DFT results

reaction Ni(iPr-dad)2(g) + 1/2 [Al(N(CH3)2)3]2(g) → NiAl(s) + 2 iPr-dad(g) + 3/2 HN(CH3)2(g) + 3/2 CH3NCH2(g), iPr-dad: 1,4-diisopropyl-1,4-diazabutadiene by ωB97M-V with measured sublimation enthalpies and rev-vdW-DF2's formation energy of the solid (remark: this method missed its lab check) → reaction enthalpy at 298 K 2.51 eV
reaction NbCp(CO)4(g) + 4 SiH3Cl(g) → NbSi2(s) + 2 SiH2Cl2(g) + 5/3 CH3CCH(g) + 4 CO(g) + 19/6 H2(g) by ωB97M(2) with measured sublimation enthalpies and rev-vdW-DF2's formation energy of the solid (remark: the same calculation in ωB97M-V missed its lab check) → reaction enthalpy at 298 K 2.25 eV